Simulation summary

One impact of a neutral 25 eV Ar atom on SiO₂ α-quartz (0001) with 9.7 Q2 (geminal) silanols per nm² (incident along the normal, on a line that passes 1.53 Å from O at the top and 1.77 Å from H 0.1 Å below the top, slab at 0 K) was studied in r²SCAN molecular dynamics (remark: not checked against measurements; one trajectory, not a mean), where its number of the slab's bonds left broken equals 0.00. Within r²SCAN molecular dynamics, one impact of a neutral 50 eV Ar atom on β-Si₃N₄(0001) covered with OH (6.0 nm⁻²) and NH (6.0 nm⁻²) (incident along the normal, aimed at a point 0.1 Å from the highest Si atom, on a line that passes 0.96 Å from O 1.2 Å above the top and 1.84 Å from H 1.1 Å above the top, slab at 0 K) (remark: not checked against measurements; one trajectory, not a mean) is found to have a number of the slab's bonds left broken (between the atoms that remain, after relaxing) of 0.00 and a number of new bonds in the slab (between the atoms that remain, after relaxing) of 0.00.